First-principles data

## In12SnBi3 (P4/mmm), neutral In vacancy (site 5 of 5), 32-atom cell, from the pure elements
DFT (PBEsol) results
formation energy: 0.31 eV

## LaYGa2Al2 (P-3m1), (11-20) surface, 8.6 Å film
PET-MAD-S 1.6 (machine-learned potential) results
surface energy: 1.37 J/m²